Simulation summary

| compound | system | theory | remark | result |
|---|---|---|---|---|
| α-cristobalite SiO2(101) slab with single (Q3) silanols at a coverage of 4.9 nm⁻² | C atom (in C6H19BHfN3O2; bonded to 3 H and N; one of 6 alike) of the adsorbed product of the step B-O-H* + Hf(NMe2)4 → B-O-Hf(NMe2)3* + HNMe2 (earlier: BCl3 binds at O-H and loses Cl as HCl, then H2O replaces the grafted group's Cl with OH, releasing HCl (twice)), adsorbate coverage of 0.61 per nm² | PBEsol ΔSCF on r2SCAN+rVV10 geometries | not checked against measurements; the product may have lower forms | core-level C 1s binding-energy shift (relative to C bonded to 3 H and N in gaseous Hf(NMe2)4, a mean over 8 such atoms) -0.15 eV |
| hydroxylated m-HfO2(-111) slab with 2.3 singly coordinated and 2.3 bridge-bonded OH groups per nm² of surface | C atom (in C2H6GaO; bonded to 2 H, C and Ga) of the adsorbed product of the step O-GaEt2* + H2O → O-GaEt(OH)* + C2H6 (earlier: GaEt3 binds at O-H and loses Et as C2H6), adsorbate coverage of 0.76 per nm² | PBEsol ΔSCF on r2SCAN+rVV10 geometries | not checked against measurements; the product may have lower forms | core-level C 1s binding-energy shift (relative to C bonded to 2 H, C and Ga in gaseous GaEt3) 0.08 eV |
| 2×1-reconstructed Si(100) slab with both atoms of every dimer singly H-terminated | C atom (in C13H17HfO; bonded to 3 H and C; 6.1 Å above the adsorbate-free surface's top heavy atom) of the adsorbed product of the step Si-H* + Hf(MeCp)2Me(OMe) → Si-Hf(MeCp)2(OMe)* + CH4, adsorbate coverage of 0.85 per nm² | r2SCAN ΔSCF on r2SCAN+rVV10 geometries | not checked against measurements; the product may have lower forms | core-level C 1s binding-energy shift (relative to C bonded to 3 H and C in gaseous Hf(MeCp)2Me(OMe)) 0.21 eV |
| pristine NiSi(010) in the Pnma setting with b as the smallest lattice parameter | C atom (bonded to O and Co) of intact adsorbed CoCp(CO)2, adsorbate coverage of 0.89 per nm² | r2SCAN ΔSCF on r2SCAN+rVV10 geometries | not checked against measurements; the thin slab distorts; the surface is metastable, as it has a lower form; partly dissociated, with a bond stretched by over 18% | core-level C 1s binding-energy shift (relative to C bonded to O and Co in gaseous CoCp(CO)2, after adding the adsorbate-free surface's work function) -2.23 eV; initial-state part of the C 1s shift (relative to C bonded to O and Co in gaseous CoCp(CO)2, after adding the adsorbate-free surface's work function) 0.32 eV; final-state (screening) part of the C 1s shift (relative to C bonded to O and Co in gaseous CoCp(CO)2, after adding the adsorbate-free surface's work function) -2.55 eV |
| bare (0001)-oriented β-Si3N4 surface | C atom (bonded to 3 H and C; 3.3 Å above the adsorbate-free surface's top heavy atom; one of 5 alike) of intact adsorbed SiH2(NHtBu)2, adsorbate coverage of 0.67 per nm² | r2SCAN ΔSCF on r2SCAN+rVV10 geometries | not checked against measurements; the surface is metastable, as it has a lower form; partly dissociated, with a bond stretched by over 18%; at best metastable, as a reacted form is lower | core-level C 1s binding-energy shift (relative to C bonded to 3 H and C in gaseous SiH2(NHtBu)2) 0.38 eV; initial-state part of the C 1s shift (relative to C bonded to 3 H and C in gaseous SiH2(NHtBu)2) 1.27 eV; final-state (screening) part of the C 1s shift (relative to C bonded to 3 H and C in gaseous SiH2(NHtBu)2) -0.89 eV |
| fluorinated bixbyite In2O3(111) slab with 3.4 bridge-site F atoms per nm² of surface | C atom (in C5HF6O2; bonded to 3 F and C; one of 2 alike) of reacted hexafluoroacetylacetone (enol) (split into C5HF6O2 (on In) and H (on O)), adsorbate coverage of 0.56 per nm² | HSE06 ΔSCF on r2SCAN+rVV10 geometries | not checked against measurements; other products may be lower | core-level C 1s binding-energy shift (relative to C bonded to 3 F and C in gaseous Hhfac, a mean over 2 such atoms) -1.05 eV |
| bare α-Al2O3(0001) | C atom (in C3H9OSi; bonded to 3 H and Si; one of 2 alike) of reacted SiMe3(OMe) (split into C3H9OSi (on Al and O) and CH3 (on Al)), coverage 0.73 per nm² | r2SCAN ΔSCF on r2SCAN+rVV10 geometries | not checked against measurements; other products may be lower | core-level C 1s binding-energy shift (relative to C bonded to 3 H and Si in gaseous SiMe3(OMe)) -0.40 eV |
| clean Cu(100) | C atom (bonded to 3 H and N; one of 4 alike) of intact adsorbed SiMe2(NMe2)2, adsorbate coverage of 0.99 per nm² | PBEsol ΔSCF on r2SCAN+rVV10 geometries | not checked against measurements; the hole is probably overscreened in this small cell | core-level C 1s binding-energy shift (relative to C bonded to 3 H and N in gaseous SiMe2(NMe2)2, after adding the adsorbate-free surface's work function) -0.45 eV |
| bare, unpassivated (-111) surface of the monoclinic polymorph of ZrO2 | C atom (in C2H6ClSi; bonded to 3 H and Si; one of 2 alike) of reacted SiMe2Cl2 (split into C2H6ClSi (on O and Zr) and Cl (on Zr)), adsorbate coverage of 0.75 per nm² | r2SCAN ΔSCF on r2SCAN+rVV10 geometries | not checked against measurements; other products may be lower | core-level C 1s binding-energy shift (relative to C bonded to 3 H and Si in gaseous SiMe2Cl2) -0.93 eV; initial-state part of the C 1s shift (relative to C bonded to 3 H and Si in gaseous SiMe2Cl2) 0.07 eV; final-state (screening) part of the C 1s shift (relative to C bonded to 3 H and Si in gaseous SiMe2Cl2) -1.00 eV |
| nitrided SiO2 on the polar faces of 4H-SiC | C atom (bonded to 1 H at 1.11 Å and 3 Si at 1.86 to 1.90 Å; bonded to the added H; 1.1 Å into the 4H-SiC from the interface at the C face (000-1) of 4H-SiC) at interstitial H (charge 0; spin moment 1 μB; 2.1 Å into the 4H-SiC from the interface at the C face (000-1) of 4H-SiC) in a stack | r2SCAN ΔSCF on HSE06 geometries | atoms' shifts narrowly missed their lab check; one small model of the interface; the mean of any spin-split line | core-level C 1s binding-energy shift (relative to the same atom without the defect) -2.02 eV |
| Ru(0001), with a quarter layer of O in hcp hollows (2×2) | C atom (in C2H6N; bonded to 3 H and N; C-N 1.46 Å) of the adsorbed product of the step Ti(NMe2)4 → Ti(NMe2)3* + NMe2*, coverage 0.99 per nm² | RPBE ΔSCF on r2SCAN+rVV10 geometries | not checked against measurements; the product may have lower forms | core-level C 1s binding-energy shift (relative to C bonded to 3 H and N in gaseous Ti(NMe2)4, a mean over 8 such atoms, after adding the adsorbate-free surface's work function) -0.26 eV |